DFT results

Q: What does r2SCANh give for strontium yttrium tantalate (Sr$_{2}$YTaO$_{6}$) (space group I4/m)?
A: The magnetic moment per atom is 0.00 μ_B/atom.

Task: estimate the r2SCAN+U result for Ba1 Co2 La1 O5 (space group Pmma).
Answer: magnetic moment per atom 0.00 μ_B/atom

Task: estimate the r²SCAN result for La2MgIrO6 (space group P21/c).
Answer: magnetic moment per atom 0.10 μ_B/atom

Q: What does r2SCAN+rVV10 give for Cl5 Cs3 Zn1 (space group P222$_{1}$)?
A: The magnetic moment per atom is 0.00 μ_B/atom.

Task: estimate the r²SCAN result for Fe1 Ge3 Nd1 (space group I4mm) (remark: 4f moments left out).
Answer: magnetic moment per atom 0.20 μ_B/atom

Task: estimate the r2SCANh result for chromium(II) fluoride (CrF$_{2}$) (space group P2$_{1}$/c).
Answer: magnetic moment per atom 0.00 μ_B/atom

Task: estimate the r2SCAN+U result for MnSeO3 (space group Pnma).
Answer: magnetic moment per atom 0.00 μ_B/atom

Task: estimate the r²SCAN result for Cu3 O4 (space group Fm$\bar{3}$m).
Answer: magnetic moment per atom 0.14 μ_B/atom

Task: estimate the r2SCAN+U result for Co1 Cs1 F3 (space group P6$_{3}$/mmc) (remark: the magnetic order is undecided).
Answer: magnetic moment per atom 0.60 μ_B/atom

Q: What does HSE06 give for In1 O6 Sr2 Ta1 (space group C2/m)?
A: The magnetic moment per atom is 0.00 μ_B/atom.

Q: What does r2SCAN+D4 give for Po1 Se2 (space group C2/m)?
A: The magnetic moment per atom is 0.00 μ_B/atom.

Q: What does HSEsol give for As1 Ca1 Cd2 P1 (space group P$\bar{3}$m1)?
A: The magnetic moment per atom is 0.00 μ_B/atom.

Task: estimate the r2SCAN+rVV10 result for F6 Pb1 Th1 (space group P2$_{1}$/m).
Answer: magnetic moment per atom 0.00 μ_B/atom

Q: What does r²SCAN give for KScBr4 (space group I41/a)?
A: The magnetic moment per atom is 0.00 μ_B/atom.

Task: estimate the r²SCAN result for Cs2 H6 In1 Na1 (space group Fm$\bar{3}$m).
Answer: magnetic moment per atom 0.00 μ_B/atom

Q: What does r2SCAN+U give for CaVSiO5 (space group C2/c) (remark: the magnetic order is undecided)?
A: The magnetic moment per atom is 0.00 μ_B/atom.

Task: estimate the r²SCAN result for technetium mononitride (TcN) (space group Imm2).
Answer: magnetic moment per atom 0.00 μ_B/atom

Task: estimate the GGA-PBE result for Pd6 Rh1 Sc1 (space group Fm$\bar{3}$m).
Answer: magnetic moment per atom 0.00 μ_B/atom

Q: What does r2SCAN+rVV10 give for KAg3TiS4 (space group P-43m)?
A: The magnetic moment per atom is 0.00 μ_B/atom.

Task: estimate the r²SCAN result for Na4Al3Si3O12(O2) (space group C2) (remark: the magnetic order is undecided).
Answer: magnetic moment per atom 0.04 μ_B/atom

Task: estimate the r²SCAN result for RbCr2H5S (space group Amm2).
Answer: magnetic moment per atom 0.00 μ_B/atom

Q: What does r²SCAN give for Lu1 Nb1 Pd2 Sn2 (space group I$\bar{4}$2d)?
A: The magnetic moment per atom is 0.00 μ_B/atom.

Q: What does r²SCAN give for Li5Zn4Pb (space group I41/a)?
A: The magnetic moment per atom is 0.00 μ_B/atom.

Q: What does r²SCAN give for C1 O4 Sr2 (space group P$\bar{3}$m1)?
A: The magnetic moment per atom is 0.00 μ_B/atom.

Task: estimate the r²SCAN result for KLiF2 (space group P41212).
Answer: magnetic moment per atom 0.00 μ_B/atom

Task: estimate the r2SCAN+rVV10 result for Br6 Cs2 Gd1 Na1 (space group Fm$\bar{3}$m) (remark: the magnetic order is undecided).
Answer: magnetic moment per atom 0.70 μ_B/atom

Task: estimate the HSEsol result for Ca1 In1 K1 Sb2 (space group I$\bar{4}$m2).
Answer: magnetic moment per atom 0.00 μ_B/atom

Task: estimate the r2SCAN+U result for Mn1 O4 Ti1 (space group Cmmm).
Answer: magnetic moment per atom 0.00 μ_B/atom

Q: What does r2SCAN+U give for Cr1 F6 Mg1 Rb2 (space group P4/mbm) (remark: the magnetic order is undecided)?
A: The magnetic moment per atom is 0.40 μ_B/atom.

Task: estimate the GGA-PBE result for Hf1 Si1 V1 (space group I4/mmm).
Answer: magnetic moment per atom 0.00 μ_B/atom

Q: What does r²SCAN give for Be1 C4 Sc1 Ta3 (space group P3m1)?
A: The magnetic moment per atom is 0.00 μ_B/atom.

Q: What does r2SCAN+rVV10 give for sodium tin trichloride (NaSnCl$_{3}$) (space group R3c)?
A: The magnetic moment per atom is 0.00 μ_B/atom.